Computed values

- Cd4ZnSe5 in No. 82: r2SCAN net magnetic moment μ 0.0 Bohr magnetons per atom